Calculated properties

We ran r²SCAN+rVV10 on K3WP3 [Cmce] and found that its E_f is -0.43 eV per atom.
When a crystal of GaSb with zinc doping of 10^20.05 per cm³, thermally annealed at 400 °C following 700 °C growth at anion share 0.6 under hydrogen at 10^−1 bar is calculated with HSE (33% exact exchange) defect energies in mass action, the log10 of the hole concentration in cm⁻³ is 20.05, the compensating charge density (log10 of the value in cm⁻³) is 16.21, the log10 concentration at the solubility limit (at./cm³) is 20.54 and the dopant supersaturation is -0.319 eV.
We ran r²SCAN on AlN, doped with 10^16 cm⁻³ Mg, grown at 1400 °C with anion share 1 and 10^−1 bar of hydrogen, annealed at 800 °C (remark: hydrogen from H2 or its compound with the anion, whichever gives it the lower chemical potential) and found that its EF at 300 K is 0.282 eV and its dopant supersaturation is -2.18 eV.
We ran PBEsol on MoS2: monolayer MoS2 with 2 O and 1 H added, and 1 Mo removed, structure c5f1a5 and found that its E − E_start is -1.51 eV.